DFT results

## Si2H6(ads) → 2 SiH3(ads) on Mo(110) with 8.0 preadsorbed O atoms per nm², 1.12 nm² surface supercell
harmonic transition-state theory on r2SCAN+rVV10//rev-vdW-DF2 results
remark: the same calculation in rev-vdW-DF2 missed its lab check on clean surfaces' barriers; the layer rearranges into a higher form than its reference, and a lower one may exist; an adsorbate has partly split; an adsorbed state may be short-lived; it may split as it lands
decadic logarithm of the forward rate coefficient in s⁻¹ at 200 °C: 5.9
decadic logarithm of the forward rate coefficient in s⁻¹ at 300 °C: 7.2
decadic logarithm of the forward rate coefficient in s⁻¹ at 400 °C: 8.1

## reaction Ru(C2H5)Cp(CO)2* + O* → Ru(cyclo[CCHCHCHCH])(C2H5)(CO)2* + OH* on Ru(0001) precovered with 5.0 O per nm², 1.59 nm² surface supercell
harmonic transition-state theory on optB88-vdW//rev-vdW-DF2 results
remark: the same calculation in rev-vdW-DF2 missed its lab check on clean surfaces' barriers; may be too fast, as any rise to the separated fragments isn't counted
log₁₀(k_1/s⁻¹), forward step, per site with θ = 1 for each adsorbed reactant, T = 200 °C: 3.5
log₁₀(k_1/s⁻¹), forward step, per site with θ = 1 for each adsorbed reactant, T = 300 °C: 5.0
log₁₀(k_1/s⁻¹), forward step, per site with θ = 1 for each adsorbed reactant, T = 400 °C: 6.2